DFT results

LAK with a full core hole on r²SCAN geometries run on a-InGaZnO4 at a low density of 5.53 g/cm³, O atom (neighbours Zn at 1.91 Å (which has 4 O), Zn at 2.04 Å (5 O), Zn at 2.06 Å (4 O), In at 2.14 Å (6 O)), quenched structure 1, no defects, broadening of 1 eV, energy axis shifted so the ZnO peak matches experiment (remark: such values missed their lab check; a learned potential made the glass) finished: onset of the O K-edge absorption (where the cross-section reaches 0.25 Mb) = 531.96 eV, centroid of the O K-edge absorption (over 528 to 548 eV) = 538.37 eV, peak energy of the O K-edge absorption (1st of 4 peaks) = 534.2 eV, peak energy of the O K-edge absorption (2nd of 4 peaks) = 539.0 eV, peak energy of the O K-edge absorption (3rd of 4 peaks) = 543.3 eV, peak energy of the O K-edge absorption (4th of 4 peaks) = 546.0 eV